Simulation summary

Compound & Symmetry & Method & Remark & Surface-to-bulk band gap ratio (semilocal DFT) [%] \\
\hline
tetragonal Be3 Cd1 Te4 & I$\bar{4}$2m, tetragonal & derived from a search for surface states (r²SCAN) & may differ on a face or cut of like energy & 91 \\
tetragonal Al1 Cu1 P4 Si2 & I$\bar{4}$, tetragonal & derived from a search for surface states (r²SCAN) & may differ on a face or cut of like energy & 22 \\
AgBeAlTe3 & P21 & derived from a search for surface states (r²SCAN+rVV10) & - & 98 \\
rhombohedral As1 La3 Se3 & R3c, rhombohedral & derived from a search for surface states (r²SCAN+rVV10) & may differ on a face or cut of like energy & 100 \\